When amorphous SiO<sub>2</sub> bearing 4.1 Si-CH<sub>3</sub> per nm², with adsorbed SF<sub>6</sub> (associative (non-dissociative) adsorption at 0.69 nm⁻²) is calculated with r2SCAN+rVV10 (remark: one small patch, and a learned potential made the glass), the shortest nonbonded distance from adsorbate F to surface C is 3.00 Å and the largest change in S-F bond length on adsorption is -0.008 Å.

We ran r2SCAN on an O atom (bonded to 1 In and 2 Ga; 3.27 Å from the defect) at an O vacancy holding one H (charge +1; as H on metal; the missing O was bonded to 1 In and 2 Ga; nearest metals Ga at 1.8 Å, In at 2.0 Å, Ga at 2.7 Å, Zn at 3.2 Å and In at 3.3 Å) in a-In–Ga–Zn–O with cation ratio In:Ga:Zn = 2:1:1 (remark: such values missed their lab check; a learned potential made the glass; the sign means little, as η is near 1) and found that its quadrupole coupling C_Q of ¹⁷O is -5.13 MHz and its field-gradient asymmetry η is 0.92.

When the gas-phase dissociation Ta(OEt)3 → Ta(OEt)2 + OEt is calculated with ωB97M-V//ωB97X-D3(BJ) (remark: not checked against measurements; a ground state's spin is unsure; a structure keeps a stray imaginary mode), the bond dissociation energy at 0 K is 4.71 eV.

We ran ωB97M-V//r2SCAN+rVV10 on the reaction NH2* + BuSH → SBu* + NH3 (BuSH = butanethiol) on a-Si<sub>2</sub>N<sub>2</sub>O surface with 1.7 NH<sub>2</sub> nm⁻², 3.4 OH nm⁻² and 3.4 NH nm⁻² (surface cell area 1.18 nm²) (remark: not checked against measurements; its edge-sharing tetrahedra may be unusually reactive; one patch of a glass that a learned potential made; the gaseous product is hardly bound there; the slab has a lower form) and found that its reaction energy (from the separated reactants to the adsorbed products) is -0.33 eV.

When a short-circuited VN(111)/AlN(0001)/VN(111) capacitor with a wurtzite film and V-terminated electrodes (8 cation layers thick, rock-salt VN strained to match the film, abrupt interfaces, single domain) is calculated with RPBE on r2SCAN+rVV10 geometries (remark: not checked against measurements; the electrode is strained by up to 5.6%; an electrode reconstructed), the out-of-plane electric field in the film (negative if it opposes the polarization) is 7.2 MV/cm.

We ran r2SCAN+rVV10 on a substrate-free Hf<sub>0.5</sub>Zr<sub>0.5</sub>O<sub>2</sub> film 6 cation layers thick, cut parallel to the (010) plane of the monoclinic P21/c crystal (cations ordered in alternating Hf and Zr planes, 4 H<sub>2</sub>O per surface, in-plane cell area 27 Å²) (remark: not checked against measurements) and found that its energy relative to the bulk monoclinic (P21/c) phase and free H2O at 0 K is -298.8 meV per cation.

When a Zn atom (bonded to 4 O at 1.91 to 2.03 Å) in amorphous In-Ga-Zn oxide (In:Ga:Zn = 1:3:2) (defect-free, quenched sample 7) is calculated with r2SCAN (remark: such values missed their lab check; a learned potential made the glass), the quadrupole coupling C_Q of ⁶⁷Zn is -15.4 MHz and the field-gradient asymmetry η is 0.79.

When the 13 O atoms (those within 4 Å of the defect) at an O vacancy (charge +2; the missing O was bonded to 1 In, 1 Ga and 2 Zn; nearest metals Zn at 1.9 Å, Ga at 2.1 Å, Zn at 2.5 Å, In at 3.0 Å and Ga at 3.1 Å) in amorphous InGaZnO4 is calculated with r2SCAN (remark: not checked against measurements; a learned potential made the glass; without the cell's charged background, about 0.2 eV higher per unit of positive charge), the mean initial-state O 1s binding-energy shift (relative to the same atoms without the defect) is 0.29 eV.

When an O atom (bonded to 1 Ga and 2 Zn; 3.27 Å from the defect) at an O vacancy (charge +2; the missing O was bonded to 1 Ga and 2 Zn; nearest metals Ga at 1.9 Å, Zn at 2.9 Å, Ga at 2.9 Å, Zn at 3.0 Å and Zn at 3.1 Å) in Ga-Zn-O in the amorphous phase (Ga:Zn at. ratio 2:1) is calculated with r2SCAN (remark: such values missed their lab check; a learned potential made the glass), the quadrupole coupling C_Q of ¹⁷O is 5.33 MHz and the field-gradient asymmetry η is 0.35.

When the vacancy–vacancy complex (VO–VHf) in hafnon (HfSiO<sub>4</sub>) (charge -3, spin 1/2, about Cs symmetry, nucleus: Si with 3 O at 1.63 Å, with the most spin) is calculated with PBEsol on HSE06 geometries (remark: the isotropic part lacks core polarization), the isotropic ²⁹Si hyperfine coupling a is -795 MHz and the axial ²⁹Si hyperfine coupling b (A∥ = a + 2b) is -48.5 MHz.

When hydrolysis of the Ga–N bond in the GaN cluster model Ga(OH)<sub>2</sub>(H<sub>2</sub>O)-NH<sub>2</sub> by H2O in aqueous solution (hydrolyzed in pure water, 3 more waters included explicitly) is calculated with ωB97M-V/SMD//B3LYP-D4 (remark: this method missed its lab check; includes the metal's uptake of water; the metal may hold too few waters), the Gibbs energy of the reactant complex relative to the separated reactants (25 °C) is 10.6 kJ/mol, the Gibbs energy of the transition state relative to the separated reactants (Ga-N breaks, 25 °C) is 48.6 kJ/mol and the Gibbs energy of the product complex relative to the separated reactants (25 °C) is 11.7 kJ/mol.

When O on Si's site at the stacking fault on (0001) in TaSi2 in P6222 (with a shift of 1/6[2-1-10]) is calculated with RPBE on r2SCAN geometries (remark: not checked against measurements; a lower structure may be missing), the segregation energy (on the site nearest the fault plane, negative if bound) is -0.014 eV and the segregation energy (on the lowest site near the fault, negative if bound) is -0.223 eV.